Calculated properties

TiAl4 (R-3m) | hybrid DFT (HSE06) | E_f: -0.1 eV per atom